Simulation summary

Formula; Space group; Theory; Result
double perovskite strontium nickel tungstate; I4/m, #87; r²SCAN+U shifted to the HSE06 gap; "long-wavelength refractive index 2.13; electronic part of the relative permittivity (εel) 4.53; refractive index n (λ = 589 nm) 2.19; zero-frequency electronic birefringence Δn(0) 0.004; Δn at 589 nm 0.003; Abbe number 24"
Tb2OSeF2; P6_3/m, #176; r²SCAN shifted to the HSE06 gap; "long-wavelength refractive index 2.12; electronic part of the relative permittivity (εel) 4.51; refractive index n (λ = 589 nm) 2.19; zero-frequency electronic birefringence Δn(0) 0.104; Δn at 589 nm 0.126; Abbe number 23"
Li2VF5; C2/c; r²SCAN+U shifted to the HSE06 gap; "long-wavelength refractive index 1.48; electronic part of the relative permittivity (εel) 2.20; refractive index n (λ = 589 nm) 1.49; zero-frequency electronic birefringence Δn(0) 0.053; Δn at 589 nm 0.056; Abbe number 70"
Cs2PaOBr5; I4mm; r²SCAN+rVV10 shifted to the HSE06 gap; "long-wavelength refractive index 1.78; electronic part of the relative permittivity (εel) 3.17; refractive index n (λ = 589 nm) 1.82; zero-frequency electronic birefringence Δn(0) 0.001; Δn at 589 nm 0.003; Abbe number 30"
C17H12O4; P-1, #2; r²SCAN+rVV10 shifted to the HSE06 gap; "long-wavelength refractive index 1.84; electronic part of the relative permittivity (εel) 3.40; refractive index n (λ = 589 nm) 1.93; zero-frequency electronic birefringence Δn(0) 0.481; Δn at 589 nm 0.585; Abbe number 12"
AgAlSe2O8; C2/m, #12; r²SCAN shifted to the HSE06 gap; "long-wavelength refractive index 1.76; electronic part of the relative permittivity (εel) 3.11; refractive index n (λ = 589 nm) 1.79; zero-frequency electronic birefringence Δn(0) 0.053; Δn at 589 nm 0.056; Abbe number 47"
Fr2O2F6; P1, #1; r²SCAN shifted to the HSE06 gap; "long-wavelength refractive index 1.82; electronic part of the relative permittivity (εel) 3.31; refractive index n (λ = 589 nm) 1.98; zero-frequency electronic birefringence Δn(0) 0.601; Δn at 589 nm 0.787; Abbe number 5.1"
PuNpRb2Se4; P2/m, #10; r²SCAN+rVV10 shifted to the HSE06 gap; "long-wavelength refractive index 2.36; electronic part of the relative permittivity (εel) 5.59; refractive index n (λ = 589 nm) 2.75; zero-frequency electronic birefringence Δn(0) 0.331; Δn at 589 nm 0.949; energy at which direct absorption first reaches 1 per micrometre 1.81 eV"
BiHSe2O6; Cmc2_1, #36; r²SCAN+rVV10 shifted to the HSE06 gap; "long-wavelength refractive index 1.86; electronic part of the relative permittivity (εel) 3.47; refractive index n (λ = 589 nm) 1.90; zero-frequency electronic birefringence Δn(0) 0.129; Δn at 589 nm 0.142; Abbe number 30"
ScCdF5; C2/c, #15; r²SCAN shifted to the HSE06 gap; "long-wavelength refractive index 1.48; electronic part of the relative permittivity (εel) 2.20; refractive index n (λ = 589 nm) 1.49; zero-frequency electronic birefringence Δn(0) 0.038; Δn at 589 nm 0.040; Abbe number 72"
NiBa2PoO6; C2/m, #12; r²SCAN+U shifted to the HSE06 gap; "long-wavelength refractive index 2.16; electronic part of the relative permittivity (εel) 4.65; refractive index n (λ = 589 nm) 2.32; zero-frequency electronic birefringence Δn(0) 0.046; Δn at 589 nm 0.032; energy at which direct absorption first reaches 1 per micrometre 2.43 eV"
ordered PbZr0.8Ti0.2O3; P1, #1; r²SCAN shifted to the HSE06 gap; "long-wavelength refractive index 2.33; electronic part of the relative permittivity (εel) 5.41; refractive index n (λ = 589 nm) 2.41; zero-frequency electronic birefringence Δn(0) 0.046; Δn at 589 nm 0.055; Abbe number 22"
CrFeAc2O6; P4/mmm, #123; r²SCAN+U shifted to the HSE06 gap; "long-wavelength refractive index 2.20; electronic part of the relative permittivity (εel) 4.84; refractive index n (λ = 589 nm) 2.27; zero-frequency electronic birefringence Δn(0) 0.014; Δn at 589 nm 0.026; Abbe number 23"
NbCaSi2O7; C2, #5; r²SCAN shifted to the HSE06 gap; "long-wavelength refractive index 1.81; electronic part of the relative permittivity (εel) 3.28; refractive index n (λ = 589 nm) 1.93; zero-frequency electronic birefringence Δn(0) 0.055; Δn at 589 nm 0.069; energy at which direct absorption first reaches 1 per micrometre 2.32 eV"
BiInCl6; C2; r²SCAN+rVV10 shifted to the HSE06 gap; "long-wavelength refractive index 1.95; electronic part of the relative permittivity (εel) 3.81; refractive index n (λ = 589 nm) 2.01; zero-frequency electronic birefringence Δn(0) 0.057; Δn at 589 nm 0.062; Abbe number 23"
RbPbTmCl6; P312; r²SCAN+rVV10 shifted to the HSE06 gap; "long-wavelength refractive index 1.74; electronic part of the relative permittivity (εel) 3.03; refractive index n (λ = 589 nm) 1.78; zero-frequency electronic birefringence Δn(0) 0.046; Δn at 589 nm 0.052; Abbe number 30"